Computed values

According to DFT-r2SCAN, Zr2CoGe2 (space group C2/m) has a largest atomic moment of 1.08 μB, a magnetisation of 0.00 T, a size of the spin polarisation at Fermi level of 0.00 % and a lead of parallel spins over the best other order of -17 meV per magnetic atom.

According to DFT-r2SCAN, Ge6LaMn6 (space group Cmmm, no. 65) has a shear modulus of 55 GPa and a Young's modulus of 131 GPa.